DFT results

tetragonal Ga₄SiGeS₂ in I4̄ was studied in GGA-PBEsol, where its incompressibility equals 64 GPa.
Within r²SCAN+D4, monoclinic CsRb₅Au₂Br₄ in C2/m (under biaxial strain of -1% in the (001) plane) is found to have a lowest ω_opt(Γ) (< 0 if imaginary) of 33.16 cm-1, an orientationally averaged electronic relative permittivity εr,∞ of 2.820 and an orientationally averaged refractive index in the long-wavelength limit of 1.679.
Within HSE, hexagonal LaCaNi₄In₂ in P6̄m2 is found to have a computed electronic band gap of 0.00 eV.
Within HSE, rhombohedral InGa₆P₅As₂ in R3m (ε_[112̄0] = -0.75%, uniaxial) (remark: without LO-TO splitting) is found to have a top zone-centre optical mode of 387 cm-1.